{"compound": "bare Si(100), with buckled dimers (p(2×2))", "system": "surface Si atom (bonded to 3 Si, and to C of the adsorbate; 0.4 Å below the adsorbate-free surface's top heavy atom; one of 4 alike) beside intact adsorbed pyrrole, coverage 0.85 per nm²", "method": "HSE06 ΔSCF on r2SCAN+rVV10 geometries", "Si 2p3/2 binding energy (referenced to the vacuum level of the adsorbate-free surface, calibrated to one measured line) [eV]": 104.21, "Si 2p3/2 BE shift from the substrate signal [eV]": -0.08}
{"compound": "dissociative electron attachment to gas-phase MoF₄Cl₂ yielding F⁻ and MoF₃Cl₂", "method": "ωB97M-V//ωB97X-D3(BJ)", "remark": "not checked against measurements", "minimum energy thermochemically required for the reaction at 0 K [eV]": -0.33}
{"compound": "tetragonal Sr₃Hg₂ intermetallic", "space_group": "P4/mbm", "system": "at the r2SCAN equilibrium geometry", "method": "r2SCAN + Boltzmann transport with a constant mean free path", "remark": "not checked against measurements; a lower, magnetic state may exist", "relative resistivity change in a transverse magnetic field (orbital effect, averaged over three axes, B times mean free path of 100 T nm) [%]": 3.5, "relative resistivity change in a transverse magnetic field (orbital effect, averaged over three axes, B times mean free path of 1000 T nm) [%]": 50, "orbital contribution to the longitudinal magnetoresistance at Bλ = 100 T nm, averaged over x, y and z [%]": 1.4, "orbital contribution to the longitudinal magnetoresistance at Bλ = 1000 T nm, averaged over x, y and z [%]": 16}
{"compound": "beta-trisilicon tetranitride", "space_group": "P6₃/m", "system": "Vac_{Si}–Oᵢ pair, charge -3, spin 1/2, about Cs symmetry, nucleus: Si with 4 N at 1.72 to 1.74 Å, 4.1 Å from the atom with the most spin, mean of 2 alike", "method": "HSE06", "remark": "the isotropic part lacks core polarization", "eigenvalue of A(²⁹Si) closest to zero [MHz]": -0.55, "middle principal silicon-29 HFC value by magnitude [MHz]": -0.79, "largest-magnitude principal value of the ²⁹Si hyperfine tensor [MHz]": -1.83}
{"compound": "Cu2SnTe3", "space_group": "Imm2", "system": "r2SCAN structure, axes a < c < b", "method": "LAK", "remark": "without dispersion, so weakly bound layers or chains may lie too far apart; its Fermi surface is small, so slight doping could change this greatly; it has a gap, or nearly one, in some functional, so may be no metal", "ballistic conductance per unit area across the (111) plane [×10¹⁵ S/m²]": 0.0192}
{"compound": "gaseous TeO3", "system": "name: tellurium trioxide", "method": "ωB97M-V//ωB97X-D3(BJ)", "adiabatic electron affinity [eV]": 3.93}
{"compound": "decomposition of HCOOH* to CHOH* + O* on the (0001) surface of ruthenium precovered with ethylbenzene at 1.3 molecules per square nanometer", "system": "1.59 nm² cell, PhEt: ethylbenzene", "method": "harmonic transition-state theory on r2SCAN+rVV10//rev-vdW-DF2", "remark": "the same calculation in rev-vdW-DF2 missed its lab check on clean surfaces' barriers; any barrier to entering the layer is left out", "decadic logarithm of the reactive sticking coefficient at 300 °C in the absence of blocking by the layer": -0.6}
{"compound": "Al", "space_group": "Fm-3m", "system": "jump of one solute Zn atom into a neighboring Al vacancy, 2.83 Å jump with fractional vector 0, 0.5, 0.5", "method": "r2SCAN", "remark": "not checked against measurements", "migration barrier [eV]": 0.43}
{"compound": "third transition state in the aqueous cleavage of the Si-N bond of Si(NHSiH3)F2-NHSiH3 (a cluster model of silicon nitride) by water", "system": "3 further explicit waters, in pure water, associative path; at this point: H transfer", "method": "B3LYP-D4/C-PCM", "internuclear distance of the scissile Si–N bond to the leaving group [Å]": 1.804, "imaginary-mode frequency ν_i (magnitude) [cm⁻¹]": 630}
{"compound": "SiO on Co/Si-terminated CoSi(100)", "method": "rev-vdW-DF2", "remark": "this method missed its lab check", "binding energy to the surface (negative if bound) [eV]": -2.54, "formation energy E_f with respect to gaseous H₂O, SiH₄ and H₂ [eV]": -1.24}
{"compound": "P on W's site in amorphous W2N", "system": "mean over sites", "method": "PBEsol on r2SCAN geometries", "remark": "not checked against measurements; a learned potential made the glass; some hops differ from the host atom's; some hops end in hardly any well; only 2 sites gave a value; sites were chosen for an easy hop of the host's atom", "excess activation energy of vacancy-mediated hopping over W's own (hop barrier difference less vacancy binding) [eV]": -1.33}
{"compound": "clean (100)-oriented TiN surface", "system": "reaction Hf(NMe2)4 → C8H23HfN4* + H* (by C-H scission, on the surface's metal atoms; Hf(NMe2)4 = tetrakis(dimethylamido)hafnium) at a full inhibitor layer of aniline (bound by aniline → C6H6N* + ½ H2; 4.5 per nm²), 1.78 nm² supercell, gas pressure 10 Pa", "method": "transition-state theory on rev-vdW-DF2//r2SCAN+rVV10", "remark": "not checked against measurements; from a constrained structure, not a true saddle; its electronic state is in doubt; with estimated vibrations", "Arrhenius activation energy referenced to the adsorbed state at 250 °C [eV]": 3.44, "decadic logarithm of the rate coefficient in s⁻¹ for reaction out of the adsorbed state at 250 °C": -25.3}